Simulation summary

chromium molybdenum phosphide (CrMoP2) (P-3m1, #164), superlattice with 1/1 periodicity / r2SCAN-L / density of states within about 0.4 eV of the Fermi energy 0.582 states/eV per atom
intermetallic TaTi (P-6m2, #187), superlattice with 1/1 periodicity / revTPSS / density of states within about 0.4 eV of the Fermi energy 1.437 states/eV per atom
ordered Ba0.5Sr0.5O4 (P2/m, #10), superlattice with 2/2 periodicity / DFT (LDA) (remark: doubtful: the cells may differ in a second way, such as a distortion that only some of them made, so their differences needn't come from the stated change) / density of states within about 0.4 eV of the Fermi energy 0.736 states/eV per atom
HfNbSi2C4 (Pm), 1 + 1 superlattice / MN15-L / density of states within about 0.4 eV of the Fermi energy 0.271 states/eV per atom
Ba2ZrNbO6 (P4/mmm), 1 + 1 superlattice / DFT (LDA) / density of states within about 0.4 eV of the Fermi energy 0.239 states/eV per atom
ordered InAs0.5P0.5 (P4/mmm, #123), superlattice with 3/3 periodicity / DFT-PBEsol / density of states within about 0.4 eV of the Fermi energy 0.482 states/eV per atom
Pt2AuZn (P4/mmm) / DFT-r2SCAN / density of states within about 0.4 eV of the Fermi energy 0.638 states/eV per atom
C1 Hf3 N1 Zr3 (P3, #143), superlattice with 1/1 periodicity / MS-B86bl / density of states within about 0.4 eV of the Fermi energy 0.745 states/eV per atom
intermetallic HfZrAl (Amm2, #38), superlattice with 1/1 periodicity / r2SCAN-L / density of states within about 0.4 eV of the Fermi energy 0.852 states/eV per atom
intermetallic TiCu2Al (P4/mmm, #123) / DFT-r2SCAN / density of states within about 0.4 eV of the Fermi energy 0.455 states/eV per atom / spin polarisation near the Fermi level 16.39 % / maximum local spin moment 0.730 μB
intermetallic GdYIn2Al4 (P4/mmm, #123), superlattice with 1/1 periodicity / PBEsol+SOC / density of states within about 0.4 eV of the Fermi energy 0.443 states/eV per atom / maximum local spin moment 6.759 μB / largest orbital moment magnitude on any atom 0.044 μB
As1 Mn1 Te2 (R-3m, #166), superlattice with 1/1 periodicity / DFT-PBEsol / density of states within about 0.4 eV of the Fermi energy 0.867 states/eV per atom / spin polarisation near the Fermi level -53.24 % / maximum local spin moment 3.837 μB
Ti2W2Co2CuAg (Pm), 1 + 1 superlattice / DFT-PBEsol / density of states within about 0.4 eV of the Fermi energy 0.825 states/eV per atom / Γ-point frequency of the computational cell's topmost phonon branch 317.9 cm^-1
D022 NbAl3 (I4/mmm, #139) / DFT-HSE06 / density of states within about 0.4 eV of the Fermi energy 0.121 states/eV per atom
Ca2Eu2As2O (I4/mmm), 1 + 1 superlattice / DFT-PBEsol / density of states within about 0.4 eV of the Fermi energy 1.986 states/eV per atom / spin polarisation near the Fermi level 98.75 % / maximum local spin moment 6.763 μB
niobium ruthenium oxide (NbRuO4) (Pmn21, #31), superlattice with 2/2 periodicity / vdW-DF-cx / density of states within about 0.4 eV of the Fermi energy 0.439 states/eV per atom